MgZn3TeS3 (space group R3m) / r²SCANh / mean atomic volume: 22.6 A^3/atom
Ca14PbGe17O48 (space group P1) / DFT-r2SCAN / mean atomic volume: 12.2 A^3/atom
Ta3MoS6 (space group P6322) / r²SCAN+D4 / mean atomic volume: 17.6 A^3/atom
ordered Sn0.125Ge0.875 (space group I-42m) / DFT-HSE06 / mean atomic volume: 24.3 A^3/atom
Ti2CoAl3 (space group P4/mmm) / DFT-r2SCAN / mean atomic volume: 14.5 A^3/atom
GaSn2Bi (space group I-42d) / DFT-r2SCAN / mean atomic volume: 33.8 A^3/atom
Bi4Sc3InO16 (space group P2) / DFT-r2SCAN / mean atomic volume: 12.7 A^3/atom
Ba2Sr2Ni8V7MoO32 (space group C2) / r²SCAN+U / mean atomic volume: 12.1 A^3/atom
Ta3PbC2S2 (space group P63/mmc) / DFT-r2SCAN / mean atomic volume: 16.0 A^3/atom
YZr12C8O8 (space group R-3m) / DFT-r2SCAN / mean atomic volume: 14.0 A^3/atom
TmLu3Al8 (space group R3m) / DFT-PBEsol / mean atomic volume: 18.9 A^3/atom
MnAl (space group Pmma) / DFT-r2SCAN / mean atomic volume: 14.0 A^3/atom